When RbGaAl2Cl8 in R-3 is calculated with r2SCAN+rVV10, the shortest Al–Cl distance is 2.14 Å, the shortest Ga–Cl distance is 3.02 Å and the shortest Rb–Cl distance is 3.48 Å. When Sn2IrY2 in C2/m is calculated with DFT-r2SCAN, the shortest Ir–Sn distance is 2.66 Å and the shortest Y–Ir distance is 2.99 Å.